{"formula": "trigonal NiTe3", "sg": "P-3m1", "case": "(0001) face, without spin polarization", "xc": "r²SCAN+rVV10", "workfunction [eV]": 4.86}
{"formula": "rhombohedral Sc4CuAl7", "sg": "R-3m", "xc": "r2SCAN meta-GGA", "remark": "the magnetic order is undecided", "largest site-resolved magnetic moment [μB]": 0.15, "magnetic polarization J [T]": 0.05, "magnitude of the spin polarization at the Fermi level [%]": 6, "lowest energy among non-FM spin configurations, referenced to FM [meV per magnetic atom]": 2}
{"formula": "monoclinic WNi9Pt2", "sg": "C2/m", "xc": "r2SCAN meta-GGA", "remark": "the magnetic order is undecided", "magnetic moment [μB per atom]": 0.38}
{"formula": "tetragonal tantalum ditelluride", "sg": "I4/mmm", "xc": "r2SCAN meta-GGA", "B_0 [GPa]": 38}
{"formula": "BiGeTe3", "sg": "R-3", "xc": "r²SCAN+rVV10", "atomic volume [Å3/atom]": 33.9}
{"formula": "orthorhombic Bi2W3O12", "sg": "Pca2_1", "xc": "HSE06 hybrid DFT", "calculated bandgap energy [eV]": 3.48}
{"formula": "orthorhombic Cs6Li5AlAs2Te2Se2", "sg": "Pccm", "case": "(010) face", "xc": "band alignment in G0W0 (on r²SCAN's bands)", "ionization energy (G0W0) [eV]": 2.56, "electron affinity χ of the lowest-energy surface from G_0W_0 [eV]": -0.38}
{"formula": "rhombohedral YPaO4", "sg": "R-3m", "xc": "HSEsol", "calculated smallest valence-to-conduction band separation at the same k-point [eV]": 3.99, "crystal density [g/cc]": 8.28, "energy relative to competing phases [meV/atom]": 94}
{"formula": "trigonal MnScReO7", "sg": "P-3", "xc": "r²SCAN+U+rVV10", "crystal density [g/cc]": 5.22, "energy relative to competing phases [meV/atom]": -18}
{"formula": "monoclinic Ag2BeSiSe2S2", "sg": "Pc", "case": "carriers: holes", "xc": "HSE06 hybrid DFT", "m_h* in the lightest direction (HSE06) [m₀]": 0.29, "largest eigenvalue of the HSE06 hole effective mass tensor [m₀]": 1.46, "assured HSE06 hole DOS effective mass [m₀]": 0.80, "hole Fermi surface complexity factor (HSE06)": 1.6, "assured hole Fermi surface complexity factor (HSE06)": 1.6, "min[E_VB1(k) − E_VB2(k)] for the top two valence bands near the VBM (HSE06) [eV]": 0.02}
{"formula": "tetragonal TiW2Au", "sg": "P4_2/mmc", "case": "(101) face", "xc": "r2SCAN meta-GGA", "surface energy [J m-2]": 2.59}
{"formula": "TiV2O4", "sg": "Fd-3m", "xc": "HSE06 hybrid DFT", "atomic volume [Å3/atom]": 10.9}
{"formula": "tetragonal TiTa2Au", "sg": "P4/nmm", "case": "(001) face", "xc": "r2SCAN meta-GGA", "surface energy [J m-2]": 1.50}
{"formula": "Ag16Cd7PdSi8Se24S8", "sg": "Cm", "xc": "HSEsol", "calculated band gap with SOC [eV]": 0.93, "crystal density [g/cc]": 5.46, "energy relative to competing phases [meV/atom]": 51}
{"formula": "monoclinic BaPbBiSbO6", "sg": "P2_1", "case": "(001) face, slab: large", "xc": "the study of adsorption in HSE06+D4 (starting from r²SCAN's structures)", "remark": "at this coverage", "H adsorption energy (HSE06+D4) [eV]": 0.21}
{"formula": "Zn2BPN4", "sg": "Pc", "xc": "r2SCAN meta-GGA", "crystal density [g/cc]": 5.27, "energy relative to competing phases [meV/atom]": 89, "cohesive energy E_c [eV atom⁻¹]": 4.62}
{"formula": "tetragonal Ta2W3Au2", "sg": "I4/mmm", "xc": "DFT (PBEsol)", "crystal density [g/cc]": 18.84, "energy relative to competing phases [meV/atom]": 46, "DOS at E_F [per eV per atom]": 0.55}
{"formula": "γ-Ge2SiN4", "xc": "r2SCAN meta-GGA", "atomic volume [Å3/atom]": 9.4}
{"formula": "orthorhombic K2GeSi10", "sg": "Ama2", "xc": "HSE06 hybrid DFT", "calculated smallest valence-to-conduction band separation at the same k-point [eV]": 0.06, "crystal density [g/cc]": 2.60, "energy relative to competing phases [meV/atom]": 73}
{"formula": "tetragonal CsOs16Si14Sb2", "sg": "P4/mmm", "xc": "r2SCAN meta-GGA", "B_0 [GPa]": 130}
{"formula": "monoclinic Li2C5O5·2H2O", "sg": "C2/c", "case": "neutral missing oxygen atom (v_O)", "xc": "r²SCAN+rVV10", "total magnetic moment change ΔM upon vacancy formation [μB]": 0.00}
{"formula": "hexagonal BaCu", "sg": "P6_3/mmc", "xc": "DFT (PBEsol)", "shear elastic modulus [GPa]": 9, "Young's modulus [GPa]": 23}
{"formula": "tetragonal Sc6Rh8Hg3", "sg": "P4/mmm", "case": "compare: mixture", "xc": "LDA against the same mixture relaxed again", "ΔE_LDA vs. competing-phase mixture [meV/atom]": 47}
{"formula": "cubic Ga4AsP3", "sg": "P-43m", "xc": "HSE06 with spin-orbit coupling", "difference between the direct and fundamental band gaps (HSE06+SOC) [eV]": 0.00, "HSE06 energy gap without minus with spin-orbit interaction [eV]": 0.06}
{"formula": "cubic Zr2Fe3Ni", "sg": "P-43m", "case": "(110) face", "xc": "r2SCAN meta-GGA", "surface energy [J m-2]": 2.33}
{"formula": "chalcopyrite LiInTe2", "sg": "I-42d", "xc": "r²SCAN+rVV10", "formation energy per atom [eV atom⁻¹]": -0.75}
{"formula": "monoclinic Li4Ba2CaSi2N6", "sg": "C2/m", "xc": "r2SCAN meta-GGA", "shear elastic modulus [GPa]": 52, "Young's modulus [GPa]": 131}
{"formula": "Sc5Te6Se2", "sg": "C2/m", "case": "(001) surface", "xc": "DFT (PBEsol)", "surface energy [J m-2]": 0.03}
{"formula": "tetragonal CaCdBe2F8", "sg": "I-4m2", "case": "(110) face", "xc": "r2SCAN meta-GGA", "surface energy [J m-2]": 0.59}
{"formula": "orthorhombic RhAuZn", "sg": "Pmma", "xc": "r2SCAN meta-GGA", "atomic volume [Å3/atom]": 14.9}
{"formula": "rhombohedral Nb3Mo3Te8", "sg": "R3", "xc": "r²SCAN+rVV10", "largest site-resolved magnetic moment [μB]": 0.19, "magnetic polarization J [T]": 0.00, "magnitude of the spin polarization at the Fermi level [%]": 0.00, "lowest energy among non-FM spin configurations, referenced to FM [meV per magnetic atom]": -5}
{"formula": "tetragonal W3ReSi8", "sg": "P4/mmm", "xc": "r2SCAN meta-GGA", "crystal density [g/cc]": 10.01, "cohesive energy E_c [eV atom⁻¹]": 6.03, "DOS at E_F [per eV per atom]": 0.167}